Computed values

compound  space group  case  theory  remark  result  experiment
Sr2HfSnS6  P-3m1  -  MACE-MPA-0 (machine-learned potential)  -  second-order elastic constant C11 46.61 GPa; second-order elastic constant C12 58.12 GPa; second-order elastic constant C13 10.95 GPa; second-order elastic constant C33 92.36 GPa; second-order elastic constant C44 -31.01 GPa  -
ZrCo7Si8  Pmmm  -  GGA-PBEsol  -  average DOS within approximately ±0.4 eV of the Fermi level 0.575 states/eV per atom; spin polarization around the Fermi energy -3.44 %; maximum site-projected spin moment 0.382 μ_B  -
Sr₃Si₂Sb₄  C2/c, #15  -  GGA-PBEsol  doubtful  conduction-band effective mass 0.46 m0  -
Hf₃C₂  P6₃/mmc, #194  -  MACE-MPA-0 (machine-learned potential)  -  atomic volume 15.2 Å^3/atom  -
ordered Al₀.₇₅In₀.₂₅P  P4̄3m, #215  +1% uniaxial deformation along [001], cell otherwise fixed  GGA-PBEsol  -  E(ε) − E(0) 0.731 meV atom⁻¹; σ_uniaxial (tensile > 0) 1.183 GPa  -
GeBiSbS4  I-4m2  -  LDA  -  atomic volume 22.7 Å^3/atom  -
Ga₂InP₂Sb  Imm2, #44  -  GGA-PBE  -  lowest optical-branch frequency at the BZ center (negative for an imaginary mode) 79.43 1/cm  -
CsBaI3  Pnma  -0.75% uniaxial strain along [001]  r²SCAN  -  directionally averaged hole effective mass (harmonic mean) 1.157 m0; E(ε) − E(0) 0.085 meV atom⁻¹; σ_uniaxial (tensile > 0) -0.049 GPa  -
CdRbBr₃  Pm3̄m, #221  -  r²SCANh  -  computed electronic band gap 2.15 eV  -
ordered Sn₀.₅Si₀.₅O₂  Cc, #9  strained +1.8% in shear between [010] and [001]  GGA-PBE  -  E(ε) − E(0) 0.327 meV atom⁻¹; shearing stress (τ) 0.258 GPa  -
AuNi₄Co₂Fe  Pmm2, #25  (100) in-plane biaxial strain of +2%  EAM (force field)  -  atomic volume 11.9 Å^3/atom  -
3R-InSe  -  -  LDA  -  atomic volume 28.2 Å^3/atom  -
Al4Se3Te3  P2/m  -  PBE+rVV10L  doubtful: it includes the strain energy of another functional's geometry  enthalpy of formation -0.53 eV/atom  -
RuCuAl4  P4/nmm  -2% biaxial strain in the (001) plane  GGA-PBE  -  cell length a 4.052 Å; c 11.94 Å; ρ 4.615 g/cm3; mean nearest-neighbor separation 2.509 Å; shortest bond length from Cu to its first coordination sphere 2.489 Å; maximum first-shell Cu–neighbour separation r_max 2.533 Å  -
CuAu-I-type GaSb₀.₅As₀.₅  -  -  B3LYP  -  computed electronic band gap 0.90 eV  GaSb0.5As0.5 (alloy, F-43m): band gap 0.81 eV
PtRh  R3̄m, #166  (0001) in-plane biaxial strain of +1.6%  LDA  -  average DOS within approximately ±0.2 eV of the Fermi level 1.661 states/eV per atom; average band velocity magnitude at EF 4.307 10⁵ m/s  -